Calculated properties

formula  symmetry  case  method  remark  result
(110) B2 NiAl surface  No. 221  16.4-Å-thick slab  WC  doubtful: it includes the strain energy of another functional's geometry  surface energy 1.83 J/m²
SnSi$_3$  No. 160  aluminum replacing tin, on 1 of 7 sublattice sites  PET-OMat-S (machine-learned potential)  -  substitution energy -0.16 eV
(11$\bar{2}$0) SnSiC$_2$ surface  No. 186  8.4-Å-thick slab  DFT (PBE)  -  electron affinity 4.30 eV
(100) CuInF$_4$ surface  No. 12  13.7-Å-thick slab  DFT (PBEsol)  -  work function 5.31 eV